crystal	space group	method	result
Li2IrPtCd2In2	P-4m2, No. 115	DFT-r2SCAN	states at Fermi level with spin-orbit coupling 0.33 per eV per atom
Ti3Ni2Au	P-3m1	DFT-r2SCAN	states at Fermi level with spin-orbit coupling 0.58 per eV per atom
AcAg2Ge2	I4/mmm, No. 139	DFT-r2SCAN	states at Fermi level with spin-orbit coupling 0.25 per eV per atom
HfCoC	P-62m, No. 189	DFT-r2SCAN	states at Fermi level with spin-orbit coupling 0.21 per eV per atom; cohesive energy with spin-orbit coupling 6.44 eV/atom
Tl2MgU2Se6	C2/m, No. 12	r²SCAN+rVV10	states at Fermi level with spin-orbit coupling 0.24 per eV per atom
Hf3VFe4	P4/mmm	DFT-r2SCAN	states at Fermi level with spin-orbit coupling 0.58 per eV per atom; cohesive energy with spin-orbit coupling 5.23 eV/atom
YHfRh	Pnma, No. 62	DFT-r2SCAN	states at Fermi level with spin-orbit coupling 0.82 per eV per atom; cohesive energy with spin-orbit coupling 5.80 eV/atom
AuNpN	P4/nmm, No. 129	DFT-r2SCAN	states at Fermi level with spin-orbit coupling 0.46 per eV per atom